Calculated properties

We ran r2SCAN+rVV10 on CuNb2S5O (space group P1) and found that its DOS within ~0.2 eV of E_F is 0.260 states/eV per atom. We ran DFT-r2SCAN on MoTaN (space group P4/nmm) and found that its DOS within ~0.2 eV of E_F is 0.475 states/eV per atom, its free-carrier plasma energy averaged over all directions is 4.388 eV, its intraband plasma frequency ω_p (E ∥ ab) is 4.957 eV, its intraband plasma energy for polarisation parallel to the c axis is 2.938 eV, its bulk resistivity × MFP, directional mean is 12.58 10⁻¹⁶ Ω m² and its basal-plane ρλ is 10.19 10⁻¹⁶ Ω m². We ran DFT-PBEsol on Y2Pt2In (space group Immm) and found that its DOS within ~0.2 eV of E_F is 0.582 states/eV per atom, its Hill-averaged shear modulus G_H is 38.67 GPa, its Young's modulus E in the Hill approximation is 104.4 GPa, its VRH Poisson's ratio is 0.350, its longitudinal sound velocity v_l (polycrystalline) is 3.973 km s⁻¹ and its polycrystalline transverse sound velocity is 1.910 km s⁻¹. We ran DFT-HSE06 on ScInBiO2 (space group I4mm) (-1.2% biaxial strain in the (001) plane) and found that its DOS within ~0.2 eV of E_F is 0.159 states/eV per atom, its strain energy per atom is 3.516 meV atom⁻¹ and its avg. in-plane stress (+ = tension) is -2.636 GPa.